Calculated properties

MgScGaO$_{4}$ (Imma, no. 74), Mg vacancy (VMg); r2SCAN with HSE06 band edges (remark: further charges may be stable); transition level (0/+2) above E$_{v}$ 0.59 eV; transition level (0/+2) below E$_{c}$ 4.19 eV; double acceptor level (-2/-1) above E$_{v}$ 1.99 eV; double acceptor level (-2/-1) below E$_{c}$ 2.79 eV
LuTiSi(101) surface (P4/nmm, no. 129), top layer a half-occupied layer of Si, then Ti; DFT (r2SCAN); mean in-plane tensile surface stress 1.0 N/m